DFT results

hexagonal CSi (P63mc), substitutional Mo on the Si site at the C core of the basal 90° Shockley partial dislocation, 4H polytype, Burgers vector 1/3⟨1-100⟩, line along ⟨11-20⟩, glide plane (0001), core structure: glide set, with the single-period reconstruction, one defect per 12.3 Å of line; r2SCAN (remark: not checked against measurements); transition level above the bulk valence band (0/-1, at the core): 1.91 eV; transition level above the bulk valence band (+2/+1, in the bulk): 0.33 eV; transition level above the bulk valence band (+1/0, in the bulk): 0.88 eV
cubic C (Fd-3m), W substituting for C at the 90° Shockley partial, Burgers vector 1/6⟨112⟩, line along ⟨110⟩, glide plane (111), core structure: glide set, with the double-period reconstruction, one defect per 10.1 Å of line; HSE06 on r2SCAN geometries (remark: not checked against measurements); transition level above the bulk valence band (+1/0, in the bulk): 1.29 eV; transition level above the bulk valence band (0/-1, in the bulk): 4.28 eV
hexagonal AlN (P63mc), substitutional Y on the Al site at a mixed-type threading dislocation with b = a + c, Burgers vector 1/3⟨11-23⟩, line along [0001], glide plane (1-100), lowest core structure found, one defect per 10.0 Å of line; r2SCAN (remark: not checked against measurements); transition level above the bulk valence band (0/-1, at the core): 3.14 eV
GaAs (F-43m), Ge on Ga's site at the perfect screw dislocation, Burgers vector 1/2⟨110⟩, line along ⟨110⟩, core structure: glide set, reconstructed with a double period, one defect per 16.0 Å of line; r2SCAN (remark: not checked against measurements); transition level above the bulk valence band (+1/0, at the core): 0.43 eV; transition level above the bulk valence band (0/-1, at the core): 0.70 eV